Simulation summary

DFT (r2SCAN) predicts that YBiWO6 in C2 has an enthalpy of formation of -2.55 eV/atom.

DFT (r2SCAN) predicts that Be₂PtSe₃ (beryllium platinum selenide) in Cc has an enthalpy of formation of -0.49 eV/atom.

DFT (r2SCAN) gives CdGe(PO4)2 in C2/m an enthalpy of formation of -2.11 eV/atom.

r²SCAN+rVV10 predicts that KUO2(BO3) in P1 has an enthalpy of formation of -2.91 eV/atom.

DFT (r2SCAN) predicts that LiPHF5 in P-1 has an enthalpy of formation of -2.51 eV/atom.

DFT (r2SCAN) predicts that Li₆Ca₂MgO₆ (lithium calcium magnesium oxide) in R3̄ has an enthalpy of formation of -2.39 eV/atom.

DFT (r2SCAN) predicts that SrAu₂Al₂ intermetallic in P4/nmm has an enthalpy of formation of -0.69 eV/atom.

When TeO2 (P41212) is measured, the formation enthalpy is -77.3 kcal/mol (298 K). r²SCAN+rVV10 predicts that TeO₂ in I4₁/a has an enthalpy of formation of -1.08 eV/atom.